We ran HSE06 on a Ca_In⁰ center in InCu4Ca (F-43m) (24-atom cell) and found that its density of states within about 0.4 eV of the Fermi level is 0.291 states/eV per atom.
We ran r²SCAN on the (001) surface of Ir2Ni (Pnma) (11.8 Å film) and found that its surface energy is 2.61 J/m2.
When HgPtCs2Br6 (I4/mmm) is calculated with TASK, the calculated widest gap near the Fermi level is 1.476 eV and the calculated gap between filled and empty levels is 1.476 eV.
We ran r2SCAN+SOC on AgLa2Si3 (Fmmm) and found that its density of states within about 0.4 eV of the Fermi level is 0.383 states/eV per atom.
We ran r²SCAN on Ni2ScB2C(100) surface (I4/mmm) (6.7 Å film) and found that its density of states within about 0.2 eV of the Fermi level is 0.539 states/eV per atom.
When a Ga_Fe center in MoFeLiO4Cl (P2_1/m) (1 in 4) is calculated with HSE06, the calculated gap between filled and empty levels is 0.215 eV, the net spin moment of the cell is 11 μB and the largest spin moment on one atom is 3.520 μB.
When a Tl_In center (site 1 of 4) in ordered In0.5Ga0.5Se0.875Te0.125 (P1) (1 in 8) is calculated with rev-vdW-DF2 (remark: doubtful: it includes the strain energy of another functional's geometry), the substitution energy is 0.68 eV.
We ran PBEsol on Ga4Mn2Sc (I4/mmm) and found that its density of states within about 0.2 eV of the Fermi level is 0.527 states/eV per atom, its spin polarisation near the Fermi level is 14.90 % and its largest spin moment on one atom is 2.041 μB.